Computed values

gaseous ZnEt(CF3), name: ethyl(trifluoromethyl)zinc / ωB97X-D3(BJ) / Hirshfeld partial charge on zinc: 0.54 e / total Hirshfeld charge of the C₂H₅ ligand: -0.20 e / trifluoromethyl group charge (Hirshfeld): -0.34 e
TiAlN2 [I4_1/amd], F diffusing interstitially, F on the N site with that atom kicked out in the ground state, along the fastest diffusion direction, [001] / r2SCAN + harmonic transition-state theory (remark: not checked against measurements; most of the impurity would be trapped at vacancies, so a measured diffusivity would be lower; reaching this path from the most stable site may cost more) / log10 of the diffusion coefficient in m²/s at 100 °C: -19.4 / log10 of the diffusion coefficient in m²/s at 400 °C: -13.8 / log10 of the diffusion coefficient in m²/s at 800 °C: -11.2 / apparent activation energy of the diffusion coefficient at 400 °C: 0.93 eV / log₁₀ of the diffusivity prefactor in m²/s at 400 °C: -6.9
pyridine adsorbed on bare Ti(0001), coverage 0.84 per nm², intact / rev-vdW-DF2 (remark: the program warned about an electronic state) / shortest adsorbate–surface N–Ti distance: 2.09 Å
amorphous HfO2 with 6.7 OH per nm², Cl atom (in Cl3Hf; bonded to Hf, and to Hf of the surface) of the adsorbed product of the step O-H* + HfCl4 → O-HfCl3* + HCl, coverage 0.84 per nm² / r2SCAN ΔSCF on r2SCAN+rVV10 geometries (remark: its lab check passed, but had no case like this; one small patch, and a learned potential made the glass; the product may have lower forms) / EB(Cl 2p3/2) (adsorbate-free surface E_vac = 0, calibrated to one experimental line): 203.26 eV
Ga/Nb co-substituted ZrO2 (monoclinic, P21/c) with cation fractions of 12.5% and 12.5%, respectively, no applied stress, one SQS realization with cell contents Zr24Ga4Nb4O64 / LDA / one third of the trace of the static dielectric tensor at fixed strain: 21.2 / minimum principal value of the static relative permittivity tensor at fixed strain: 17.5 / median principal value of the static relative permittivity tensor, constant strain: 22.0 / highest principal static k value at fixed strain: 23.9
C in place of one Al atom in the top plane of the Al/Rh-terminated RhAl(110) surface, C relaxes off the site / RPBE on rescaled rev-vdW-DF2 geometries (remark: the same calculation in rev-vdW-DF2 missed its lab check on pure metals) / C-on-Al formation energy E_form (chemical potentials: gas-phase CH4 − 2 H2 for C, elemental solid for Al): 5.50 eV / segregation energy E_seg with respect to the same type of site at a depth of 4.3 Å (negative if this site is favoured): -1.04 eV
amorphous Si3N4 with 4.3 NH2 and 4.3 NH per nm², carrying the product of Mo(PhEt)2 → Mo(PhEt)* + PhEt, H2 adsorbed, simulation cell cross-section 1.16 nm² / transition-state theory on HSE06-D3(BJ)//r2SCAN+rVV10 (remark: not checked against measurements; one patch of a glass that a learned potential made; the precursor's own reaction is doubtful; the slab has a lower form) / log10 of the rate coefficient for molecular desorption in s⁻¹ at 150 °C: 12.6 / log10 of the rate coefficient for molecular desorption in s⁻¹ at 250 °C: 12.7 / log10 of the rate coefficient for molecular desorption in s⁻¹ at 350 °C: 12.8 / log10 of the rate coefficient for molecular desorption in s⁻¹ at 450 °C: 12.8
gas-phase reaction SiH(NMe2)3 + HF → SiHF(NMe2)2 + HNMe2 / PBE0-D3(BJ) / magnitude of the imaginary vibrational frequency at the first-order saddle point: 267 cm-1 / breaking F-H bond length in the transition state: 1.298 Å / breaking Si-N bond length in the transition state: 1.862 Å / internuclear distance of the partially formed N-H bond in the activated complex: 1.132 Å / internuclear distance of the partially formed Si-F bond in the activated complex: 2.467 Å
wurtzite GaN with Sr on 4.17% of the cation sites and Si on 4.17% of the cation sites, stress-free, one quasi-random Ga44Sr2Si2N48 cell / HSE06 (remark: not checked against measurements) / static dielectric constant perpendicular to c at fixed strain: 9.60 / clamped static relative permittivity along the c axis: 10.66
C2H2 adsorbed on Mo(321) / r2SCAN+rVV10//rev-vdW-DF2 (remark: the same calculation in rev-vdW-DF2 missed its lab check on binding energies) / ΔG of adsorption at 200 °C and a pressure of 10 Pa, harmonic adsorbate model: -2.94 eV / ΔG of adsorption at 300 °C and a pressure of 10 Pa, harmonic adsorbate model: -2.68 eV / ΔG of adsorption at 400 °C and a pressure of 10 Pa, harmonic adsorbate model: -2.42 eV
CFCOH/Ru(0001) / r2SCAN+rVV10//rev-vdW-DF2 (remark: the same calculation in rev-vdW-DF2 missed its lab check) / Ead (negative = bound): -4.80 eV / formation energy referenced to gas-phase H2O, CH4, HF and H2: 2.96 eV
dissociation of adsorbed Ir(CH2CHCH2) into Ir* and CH2CHCH2* on Ir(211) / r2SCAN+rVV10//rev-vdW-DF2 (remark: the same calculation in rev-vdW-DF2 missed its lab check) / activation barrier relative to the adsorbed reactant: 1.14 eV
short-circuited TaN(111)/Hf0.5Zr0.5O2(001)/TaN(111) capacitor with a polar Pca2_1 film and N-terminated electrodes, 8 cation planes thick, ordered alloy, rock-salt TaN strained to fit the film, abrupt single-domain model, polarization counted from cubic fluorite, polarity named as it started, at the interface that the polarization points toward / r2SCAN+rVV10 (remark: not checked against measurements; the film didn't stay uniform, so its phase and any polarization are only the starting ones; an electrode reconstructed; the film reconstructed here) / areal number density of film Hf to electrode Ta contacts: 10.1 per nm² / shortest contact distance between film Hf and electrode Ta atoms: 3.13 Å / interatomic distance averaged over Hf(film)···Ta(electrode) contacts: 3.40 Å
a-InGaZnO4 with OH coverage of 6.9 nm⁻², Si atom (in Cl4Si2; bonded to 3 Cl and Si) of the adsorbed product of the step O-H* + O-Si(SiCl3)Cl2* → (O)2Si(SiCl3)Cl* + HCl (earlier: Si2Cl6 binds at O-H and loses Cl as HCl; SiCl3 = trichlorosilyl), coverage = 0.86/nm2 / PBEsol ΔSCF on r2SCAN+rVV10 geometries (remark: its lab check passed, but had no case like this; one small patch, and a learned potential made the glass; the surface is metastable, as it has a lower form; the product may have lower forms) / EB(Si 2p3/2) (adsorbate-free surface E_vac = 0, calibrated to one experimental line): 107.62 eV
the Σ53 (720)[001] symmetric tilt grain boundary in fcc Al / RPBE (remark: the same calculation in r2SCAN missed its lab check) / grain-boundary energy, γGB: 0.499 J/m^2
gaseous CH2SH, name: sulfanylmethyl radical / PBE0-D3(BJ)//ωB97X-D3(BJ) / IP_ad: 7.68 eV
gas-phase reaction MoCl4(NH2) → MoCl4 + NH2 / a collision-limit estimate on ωB97M(2)//PBE0-D3(BJ) (remark: not checked against measurements) / log10 of an upper bound on the high-pressure rate constant in s⁻¹ at 200 °C: -6.5 / log10 of an upper bound on the high-pressure rate constant in s⁻¹ at 300 °C: -2.3 / log10 of an upper bound on the high-pressure rate constant in s⁻¹ at 400 °C: 0.7
Al2NiSc [Cmcm], single-crystalline, (110) top surface, I ∥ [1-10], specularity parameter p = 0 at all surfaces / r2SCAN + a Boltzmann size-effect model (remark: not checked against measurements; its bulk resistivity comes from a calculation that missed its lab check) / line resistivity at 295 K (5 nm CD, aspect ratio 1): 46.3 μΩ cm / line resistivity at 295 K (10 nm CD, aspect ratio 1): 32.9 μΩ cm / line resistivity at 295 K (20 nm CD, aspect ratio 1): 26.0 μΩ cm
AbA BcB-stacked WSe2 bilayer at 0° twist, with -1% biaxial strain applied, stacking notation starts at the bottom, capitals mark anions / rev-vdW-DF2 with spin-orbit coupling (remark: not checked against measurements) / splitting between the two highest valence bands at K: 58 meV / difference in mean electrostatic potential at the atomic sites (upper layer minus lower): -46.6 mV
(111) face of bare silver, ordered monolayer of the thiol C6H6S (R-SH → RS* + ½ H2, R = phenyl), 3.97 molecules/nm², 2 per cell / optB88-vdW on rev-vdW-DF2 geometries (remark: not checked against measurements; noisy by about 0.05 eV) / substrate work function before coating: 4.81 eV
hydroxylated α-cristobalite SiO2(101) with 4.9 single silanols per nm², reaction O-H* + Ni(acac)2 → O-Ni(acac)* + Hacac (first ligand exchange), periodic surface cell, 1.63 nm² / RPBE//r2SCAN+rVV10 (remark: r2SCAN+rVV10 missed its lab check on barriers; a spin crossing wasn't calculated; its electronic state is in doubt) / transition-state energy relative to the adsorbed state: 1.12 eV / transition-state energy relative to the separated reactants: 1.30 eV / energy barrier of the reverse surface reaction, from adsorbed products: 0.20 eV
interstitial O in a W(001)/orthorhombic Hf0.5Zr0.5O2/W(001) stack, 6.6 Å from the electrode's outer plane at interface 1, in the orthorhombic Hf0.5Zr0.5O2, 7.5×10¹³ per cm² / LAK (remark: one site in one model; the defect moves or rebonds away from this site; includes a wider rearrangement of the stack; far spins add noise; only one void was searched; not checked against measurements) / E_f(EF,electrode) relative to molecular O2: -4.77 eV
a-InGaZnO (In:Ga:Zn = 2:1:3), O atom (bonded to 1 In, 1 Ga and 2 Zn at 1.87 to 2.15 Å), defect-free quenched configuration #2 / r2SCAN (remark: such values missed their lab check; a learned potential made the glass) / electric quadrupole coupling constant C_Q of the O-17 nucleus: 2.19 MHz / quadrupole asymmetry parameter η: 0.55
gas-phase reaction GaH2Et → GaH + C2H6 / r2SCAN-D4//PBE0-D3(BJ) (remark: not checked against measurements) / single-step barrier height in enthalpy at 298 K: 200.3 kJ mol⁻¹